Computed values

r2SCAN+rVV10 predicts that MgCdS2 [P212121] has a net magnetic moment μ of 0.00 μ_B/atom. DFT (PBEsol) gives Al1 Fe2 W1 [Fm-3m, No. 225] a net magnetic moment μ of 0.00 μ_B/atom. r2SCAN+D4 gives molybdenum monosulfide [P6_3/m, No. 176] a net magnetic moment μ of 0.00 μ_B/atom. DFT (r2SCAN) predicts that Re3 Si1 [P4_2/n, No. 86] has a net magnetic moment μ of 0.00 μ_B/atom. DFT (r2SCAN) gives La4FeGa3O12 [P-1] a net magnetic moment μ of 0.00 μ_B/atom. DFT (r2SCAN) gives Cs1 Nd1 S2 [P6_3/mmc, No. 194] (remark: 4f moments left out) a net magnetic moment μ of 0.00 μ_B/atom. r2SCANh predicts that As7 At1 Cu24 S32 [P-42m, No. 111] has a net magnetic moment μ of 0.00 μ_B/atom. r2SCAN+rVV10 gives Cd2 Se1 Te1 [I-42d, No. 122] a net magnetic moment μ of 0.00 μ_B/atom. DFT (r2SCAN) predicts that O2 Zr3 [R-3c, No. 167] has a net magnetic moment μ of 0.00 μ_B/atom. r2SCAN+rVV10 predicts that Ba1 Cr2 O8 Rb2 [R-3m, No. 166] has a net magnetic moment μ of 0.00 μ_B/atom. DFT (r2SCAN) gives Co8 Ge8 Li3 Ti3 V5 [R3m, No. 160] a net magnetic moment μ of 0.00 μ_B/atom. r2SCAN+rVV10 gives HfTi3O8 [C222] a net magnetic moment μ of 0.00 μ_B/atom. DFT (r2SCAN) predicts that Ag1 Cu2 K1 Na2 P2 [C2/m, No. 12] has a net magnetic moment μ of 0.00 μ_B/atom. r2SCAN+rVV10 predicts that Cu1 Rb5 Sb2 [R-3m, No. 166] has a net magnetic moment μ of 0.00 μ_B/atom. r2SCAN+rVV10 predicts that Ba7 Fe4 K1 S16 [Pm, No. 6] has a net magnetic moment μ of 0.00 μ_B/atom. r2SCAN+rVV10 predicts that Rh2S3 [Pbcn] has a net magnetic moment μ of 0.00 μ_B/atom. DFT (r2SCAN) gives Ca1 Hf2 N3 [Fddd, No. 70] a net magnetic moment μ of 0.00 μ_B/atom. DFT (PBEsol) gives RbHf3N4 [P63mc] a net magnetic moment μ of 0.00 μ_B/atom. DFT (r2SCAN) gives Al1 As2 K1 S5 [P1, No. 1] a net magnetic moment μ of 0.00 μ_B/atom. DFT (r2SCAN) predicts that Li1 Mo8 O32 Zn7 [C2, No. 5] (remark: the magnetic order is undecided) has a net magnetic moment μ of 0.02 μ_B/atom. PBE0 gives Ca11 Ga2 Mg21 Na2 O36 [P-3m1, No. 164] a net magnetic moment μ of 0.00 μ_B/atom. r2SCAN+rVV10 predicts that I2 Sn1 Sr3 [C2/m, No. 12] has a net magnetic moment μ of 0.00 μ_B/atom. revTPSS gives Al1 W4 [I4/m, No. 87] a net magnetic moment μ of 0.00 μ_B/atom. DFT (PBEsol) predicts that Ga1 Li1 Mg1 Pt1 [P-3m1, No. 164] has a net magnetic moment μ of 0.00 μ_B/atom.